Calculated properties

RbAgS3, (001)-oriented film, ~10 Å thick, indexed on the ordered crystal's axes, outermost S replaced by Te by LDA => ionisation energy 4.92 eV